| formula | symmetry | system | theory | remark | result |
|---|---|---|---|---|---|
| TiCu2Al | P4mm | (110) surface, 6.2 Å film | r²SCAN | - | surface energy 1.7 J/m2 |
| TiSnSe4 | P2/m | - | GGA-PBEsol | doubtful: it includes the strain energy of another functional's geometry | energy of formation -0.7 eV/atom |
| CoSi2 | - | (111)-oriented film, about 12 Å thick, with V for the outermost Si | GGA-PBE | - | work function 3.3 eV |
| half-Heusler HfNiSn | F-43m | Sb substituting for Sn, 1 in 8 | r²SCAN | doubtful: it includes the strain energy of another functional's geometry | substitution energy -0.1 eV |
| LaScNb2O8 | I-4 | - | SevenNet-l3i5+D3(BJ) (machine-learned potential) | - | energy of formation -3.0 eV/atom |
| NbRu3 | P4/mmm | point defect Ni_Ru (site 2 of 2), under -1.6% of biaxial strain in the (001) plane, 1 in 24 | PET-OMat-S (machine-learned potential) | - | substitution energy -0.4 eV |
| Sn2STe | R-3m | point defect Se_S, 1 in 7 | GGA-PBE | doubtful: it includes the strain energy of another functional's geometry | substitution energy -0.1 eV |
| SrH2 | Fm-3m | - | r²SCAN | - | calculated band gap 1.2 eV |
| CoCuSbAs(11-20) surface | P3m1 | 3.8 Å film | MACE-MPA-0 (machine-learned potential) | - | surface energy 0.6 J/m2 |
| Ir2AlSi2 | P-3m1 | - | GGA-PBEsol | - | lattice constant a 4.126 Å; lattice constant c 4.975 Å; density 10.59 g/cm³; mean distance to the nearest neighbour 2.408 Å; shortest distance between two atoms 2.375 Å |
| w-BN(11-20) surface | - | 8.9 Å film | non-SCC DFTB+LJ (tight binding) | - | surface energy 1.5 J/m2 |
| TiZrS2Se2 | P-3m1 | point defect H_i⁰, 24-atom cell | PBE+D3(BJ) | - | largest shift of a host atom 0.129 Å |
| ScTlSe2 | R-3m | (11-20) surface, 5.8 Å film | GGA-PBE | - | ionization energy 4.2 eV |
| V2CO2 | I-4m2 | two-dimensional (2D) nanosheet, 3 layers | DFT-LDA | - | net moment 0.1 μB/atom |
| Ti4MoW3C4N4 | P3m1 | - | MACE-MPA-0 (machine-learned potential) | - | energy of formation -0.6 eV/atom |
| TiO2-II | Pbcn | N substituting for O, 1 in 16 | GGA-PBEsol | - | substitution energy 5.0 eV |